Calculated properties

compound  system  theory  remark  nuclear quadrupole coupling constant C_Q of ¹⁷O [MHz]
a-InGaZnO4 (cooling rate 3 K/ps)  O atom (bonded to 2 Ga and 1 Zn; 3.72 Å from the defect) at an O vacancy holding one H (charge -1; as H on metal; the missing O was bonded to 1 In, 1 Ga and 1 Zn; nearest metals In at 1.7 Å, Ga at 1.8 Å, Zn at 2.1 Å, Zn at 2.8 Å and Ga at 3.1 Å)  LAK on r²SCAN geometries  such values missed their lab check; a learned potential made the glass; metals trap two of the electrons, and in HSE06 such forms are almost never as stable as charge +1  4.27